First-principles data

| crystal | system | functional | remark | E_ads before reaction (negative = bound) [eV] | energy of reaction between isolated reactants and isolated products [eV] | product-complex energy relative to the separated reactants (products adsorbed, not yet desorbed) [eV] | desorption energy of the volatile product [eV] |
|---|---|---|---|---|---|---|---|
| AlN(10-10), with one NH2 on each top Al and one H on each top N | reaction N-AlMe(OiPr)* + NH2 → N-Al(NH2)(OiPr)* + Me (ligand's substitution by a radical; following N-H* + AlMe2(OiPr) → N-AlMe(OiPr)* + CH4; the grafted Al is bonded to one N and one NH2 of the surface), 0.93 nm² cell | HSE06-D3(BJ)//r2SCAN+rVV10 | not checked against measurements | -0.37 | -1.16 | -1.40 | 0.24 |